First-principles data

formula  system  method  remark  smallest pseudocubic lattice constant [angstrom]  intermediate-length cell edge in the pseudocubic setting [angstrom]  max(apc, bpc, cpc) [angstrom]
monoclinic Hf₀.₅Zr₀.₅O₂ (P21/c) alloyed with Te at 3.12% of the metal sites  stress-free, one quasi-random Zr16Hf15TeO64 cell  r²SCAN+rVV10  not checked against measurements  5.122  5.210  5.295
polar orthorhombic (Pca21) ZrO₂ with Y on 6.25% of the cation sites and compensating vacancies on 1.56% of the O sites  clamped to the polar phase's (001) plane at 0% biaxial strain, in its own lowest orientation, one quasi-random Zr30Y2O63 cell  r²SCAN  not checked against measurements  5.088  5.126  5.296